Calculations on Nb4TaN5 (space group R-3m, rhombohedral) with PET-OMat-S (machine-learned potential) yield an atomic volume of 11.0 Å³/atom. Calculations on Hf2TiSe6 (space group P-3m1, trigonal) with rev-vdW-DF2 yield an atomic volume of 23.7 Å³/atom.